Calculated properties

compound	system	method	remark	isotropic hyperfine parameter a for zirconium-91 [MHz]
monoclinic zirconium oxide	Hf–Nb complex (Hf_Zr–Nb_Zr), charge -1, spin 1, about C1 symmetry, nucleus: Zr with 7 O at 2.07 to 2.26 Å, 3.43 Å from the atom with the most spin	DD-PBE0 on HSE06 geometries	hardly checked against measurements for such a metal; the isotropic part is numerically unsure by about 3 MHz; the isotropic part lacks core polarization	-3.36